formula & symmetry & method & remark & result \\
\hline
hafnium monosilicide (210) on top of copper(100) & - & r2SCAN+rVV10 & - & interfacial work of separation 3.08 J/m^2; smallest cross-interface atomic separation 2.34 Å; contact potential across the interface -0.484 eV \\
Fm-3m Li2S(110) on F-43m AlP(110) & - & r2SCAN+rVV10 with HSE06 band edges & - & valence band step from AlP to Li$_2$S -1.42 eV; conduction band step from AlP to Li$_2$S 0.640 eV \\
phosphorus(010) on top of beryllium fluoride (10$\bar{1}$1) & - & r2SCAN+rVV10 & - & interfacial work of separation 0.219 J/m^2; smallest cross-interface atomic separation 2.81 Å; interface dipole potential -0.419 eV \\
Zn(0001) on Sr-ended SrZrO3(101) (orthorhombic perovskite structure) & - & r2SCAN+rVV10 & this method failed a lab check: a work of adhesion's change between two substrates & interfacial work of separation 0.910 J/m^2; adhesion work (no more than twice the surface energy of the metal) 0.910 J/m^2; angle of contact 54.8 ° \\
CoIn$_3$ & P4$_2$/mnm, No. 136 & DFT-r2SCAN & - & G-modulus 48 GPa; Young modulus 121 GPa \\
barium nickelate (10$\bar{1}$0)/aluminum nitride (11$\bar{2}$0) heterojunction & - & r2SCAN+rVV10 with HSE06 band edges & - & valence band step from AlN to BaNiO$_3$ -0.988 eV; conduction band step from AlN to BaNiO$_3$ -3.44 eV \\
germanium(001) with a gallium overlayer & - & r2SCAN with HSE06 band edges & - & n-type SBH 0.707 eV; p-type SBH -0.0541 eV \\
Ba$_2$Cu$_2$O$_3$ & C2/m, No. 12 & DFT-r2SCAN & - & formation energy per atom -1.83 eV per atom \\
Fm-3m Pd(100) on I4/m Hf5Te4(110) & - & r2SCAN+rVV10 & - & interfacial work of separation 2.78 J/m^2; smallest cross-interface atomic separation 2.49 Å; contact potential across the interface 1.74 eV \\
two-layer CrBr$_3$ & - & r2SCAN+rVV10 & - & work of adhesion 0.206 J/m^2; shear stiffness K$_s$ 10.3 GPa/nm; gap between the layers' outermost nuclei 3.26 Å \\
tantalum(110) on top of calcium zirconate (001) & - & r2SCAN+rVV10 & this method failed a lab check: work of separation & interfacial work of separation 2.23 J/m^2 \\
calcium tungstate (112) on top of ceria(111) & - & r2SCAN+rVV10 & - & interfacial work of separation 1.46 J/m^2; smallest cross-interface atomic separation 1.89 Å; interface dipole potential 1.19 eV \\